Task: estimate the HSE result for monoclinic K$_{2}$Mg$_{2}$O$_{3}$ (P2$_{1}$/c, No. 14).
Answer: computed band gap 4.70 eV

Q: What does r²SCAN+rVV10 give for monoclinic IBrCl (P2$_{1}$/c, No. 14)?
A: The formation energy is -0.14 eV per atom.

Task: estimate the rev-vdW-DF2 result for OsLa2I2 (R-3m, #166).
Answer: density 6.96 g/cm³ and energy above competing phases 206 meV/atom

Q: What does GGA-PBEsol give for InSnP (P3m1)?
A: The rise of pressure for each kelvin at fixed volume and 300 K by PBEsol is 0.81 MPa/K.

Task: estimate the r²SCAN result for orthorhombic Th$_{3}$CTe (Cmcm, No. 63).
Answer: density 10.37 g/cm³, energy above competing phases 76 meV/atom, cohesive energy 6.26 eV/atom and states at Fermi level 0.44 per eV per atom

Task: estimate the PBEsol, with the gap widened to HSE06's result for trigonal CaZn$_{2}$AsP (P3m1, No. 156) (carriers: holes).
Answer: electronic permittivity with the gap widened to HSE06's 10.6 and static permittivity with the gap widened to HSE06's 20.0

Q: What does isotropic Eliashberg theory in PBEsol give for orthorhombic Ti$_{2}$Cu$_{2}$SiP (Pmc2$_{1}$, No. 26)?
A: The superconducting temperature by isotropic Eliashberg theory is 0.0 K.

Task: estimate the DD-r²SCANH with spin-orbit coupling result for tetragonal K$_{2}$BaSnTe$_{4}$ (I$\bar{4}$2m, No. 121).
Answer: computed band gap 1.97 eV

Task: estimate the r²SCAN+rVV10 result for CdSb2S4 (R-3m).
Answer: volume 23.2 Å³ per atom

Task: estimate the r²SCAN+rVV10 result for tetragonal BaMgHg$_{2}$ (P4/mmm, No. 123).
Answer: share of sunlight that a flat surface absorbs 28 %, plasmonic quality −ε1/ε2 at 633 nm 1.36, reflectance at 633 nm 78 %, transmittance of daylight through a film 10 nm thick 41 % and contrast of the reflectance between polarisations at 633 nm 5 points

Q: What does r²SCAN give for cubic CrSeI (F$\bar{4}$3m, No. 216)?
A: The magnetic moment is 1.00 μB per atom.

Q: What does r²SCAN give for trigonal PbLaAgCl$_{6}$ (P3, No. 143)?
A: The electronic permittivity is 4.38.